Calculated properties

Mg$_{5}$Sc$_{4}$(110) (I4/mmm), 13.3 Å film
functional: hybrid DFT (HSE06)
density of electronic states g(E) within roughly 0.2 eV on either side of the Fermi level: 0.795 states/eV per atom

CsF$_{4}$Sb(100) (C2), 11.3 Å film
functional: hybrid DFT (HSE06)
average nearest-neighbor distance: 2.149 Å
z$_{max}$ − z$_{min}$ of the slab's atomic positions: 10.19 Å
shortest nearest-neighbor distance: 1.927 Å

In$_{4}$MgSe$_{8}$Sn (R3m), neutral Mg-on-In antisite defect (4-fold site), 28-atom cell, from the pure elements
functional: rev-vdW-DF2
remark: doubtful: it includes the strain energy of another functional's geometry
E$_{form}$: -1.6 eV

GeLaNNi (P4/nmm), neutral La vacancy, 32-atom cell
functional: DFT (r2SCAN)
density of electronic states g(E) within roughly 0.4 eV on either side of the Fermi level: 0.413 states/eV per atom

CaN$_{3}$Ti$_{2}$ (Immm)
functional: DFT (PBEsol)
Θ$_{D}$ (elastic): 721.1 K

GeK$_{2}$MgS$_{4}$(100) (C2), 10.6 Å film
functional: HISS+SOC
ionization potential (IP): 6.7 eV

MnBi2Te4 (P-1), neutral Bi vacancy (7-fold site), 28-atom cell
functional: DFT (r2SCAN)
remark: not the ground state
total spin moment per cell: 17 μB
maximum local spin moment: 4.477 μB

CrO$_{4}$Pd(010) (Cmmm), 9.5 Å film
functional: AM05
E$_{vac}$ − E$_{F}$: 6.1 eV

In$_{5}$S$_{7}$(110) (C2/m), 7.2 Å film
functional: PET-MAD-S 1.6 (machine-learned potential)
surface energy σ: 0.5 J m-2

Cs2AsF5 (I4mm), (100) surface, 6.6 Å film
functional: hybrid DFT (HSE06)
ionization potential (IP): 7.1 eV

Co$_{2}$Ni$_{2}$Ru$_{3}$(010) (Cm), 6.4 Å film
functional: DFT (PBEsol)
surface energy σ: 3.0 J m-2

C$_{2}$HfNb$_{2}$ (C2/m), vanadium incorporated on the Nb sublattice, 1 in 14
functional: DFT (PBEsol)
density of electronic states g(E) within roughly 0.4 eV on either side of the Fermi level: 0.342 states/eV per atom

NaMg2AlS4 (I-42m), (100) surface, 6.0 Å film
functional: BLYP
calculated min. direct gap: 1.998 eV

AlCo$_{7}$ (Fm$\bar{3}$m), neutral B interstitial, 32-atom cell, Al-rich
functional: DFT (r2SCAN)
E$_{form}$: 1.4 eV

Sc$_{2}$Zn (I4/mmm)
functional: HISS
density of electronic states g(E) within roughly 0.2 eV on either side of the Fermi level: 0.768 states/eV per atom
mean magnitude of the group velocity on the Fermi surface: 2.969 10⁵ m/s

AsCd$_{4}$ISe$_{2}$(100) (I$\bar{4}$2m), 9.3 Å film
functional: DFT (r2SCAN)
ionization potential (IP): 5.3 eV